{"formula": "tetragonal TiCoGa5", "sg": "No. 123", "case": "(112) surface plane", "xc": "DFT-r2SCAN", "remark": "on (112), C next to Ga, O to Ga and Ti", "r2SCAN E_act for surface dissociation of CO2 (gas-phase initial state) [eV]": 0.348}
{"formula": "chalcopyrite BeSnAs2", "sg": "I-42d", "case": "(110) surface", "xc": "DFT-r2SCAN", "remark": "on (110), next to As and Sn", "r2SCAN E_act for surface dissociation of H2 (gas-phase initial state) [eV]": 0.361, "r2SCAN energy of H2 fragments coadsorbed on neighboring sites [eV]": -0.84, "r2SCAN transition-state energy for H2 dissociation [eV]": 0.36}